formula, system, method, remark, result
H-terminated Si(100)-(2×1) (one H per dimer atom), "etch step (*Si)2(*SiH)Si• + NF3(g) → (*Si)2(*SiH)SiF + NF2(g) (the dangling bond taking F from NF3), 1.18 nm² cell", HSE06-D3(BJ)//r2SCAN+rVV10 with a CCSD(T) cluster correction, not checked against measurements, E_ads of the reactant (negative if bound) -0.11 eV; reaction energy ΔEr (free reactants → free products) -3.35 eV; adsorbed product complex energy with respect to the isolated reactants -3.47 eV; desorption energy E_des of the volatile product 0.12 eV
F-terminated Ge(100)-(2×1) (one F per dimer atom), "etch step (*Ge)2(*GeF)GeF + H2O(g) → (*Ge)2(*GeF)Ge(OH) + HF(g) (H2O replacing F), 1.28 nm² cell", HSE06-D3(BJ)//r2SCAN+rVV10 with a CCSD(T) cluster correction, not checked against measurements, E_ads of the reactant (negative if bound) -0.63 eV; reaction energy ΔEr (free reactants → free products) 0.09 eV; adsorbed product complex energy with respect to the isolated reactants -0.39 eV; desorption energy E_des of the volatile product 0.48 eV
α-cristobalite SiO2(101) with a single-silanol density of 4.9 nm⁻², "reaction O-TaCl3(OH)* + H2O → O-TaCl2(OH)2* + HCl (co-reactant's ligand exchange; following O-H* + TaCl5 → O-TaCl4* + HCl and then O-TaCl4* + H2O → O-TaCl3(OH)* + HCl; the grafted Ta is bonded to one O and one OH of the surface), 1.63 nm² cell", RPBE//r2SCAN+rVV10, not checked against measurements; includes a rearrangement of the surface, E_ads before reaction (negative = bound) -0.64 eV